DFT results

| Compound | Case | Functional | Remark | Nearest Cu neighbor distance of the In solute [Å] | Bader charge of the In solute [e] | Hirshfeld magnetic moment on the In solute atom [μ_B] | Voronoi volume VV of solute In [Å^3] |
|---|---|---|---|---|---|---|---|
| In at the Cu(111)/3C-SiC(111) coincidence interface with Si-terminated SiC | preferred site, area per solute 0.72 nm², surface cell ratio 13:9, relative rotation 13.9°, residual SiC strain -1.4% / -1.4% | DFT (r2SCAN) | an idealized interface, with no sites tried inside the SiC | 2.59 | 0.42 | 0.00 | 12.9 |